Computed values

compound; symmetry; case; functional; remark; top zone-centre optical mode [1/cm]
RbI₂; I4/mmm; -; WC; without LO-TO splitting; 161
Zn₂Ge₂P₂SbAs; P1; +2.4% biaxial strain in the (001) plane; hybrid DFT (HSE06); without LO-TO splitting; 367
Mg₃CdO₄; Cmmm; -; DFT-PBEsol; without LO-TO splitting; 569
Ge₃Si₆C; Cm; +1.5% uniaxial strain along [001]; MACE-MPA-0 (machine-learned potential); without LO-TO splitting; 466